[detailed balance with unit sticking on rev-vdW-DF2] cyclic adsorbate cyclo[C(CH₂CH₃)CH₂CH₂CH₂CH] on a Ru(10-11) slab (remark: this method missed its lab check on binding energies): log10 k_des(200 °C) in s⁻¹ = -0.4, log10 k_des(300 °C) in s⁻¹ = 2.8, log10 k_des(400 °C) in s⁻¹ = 5.1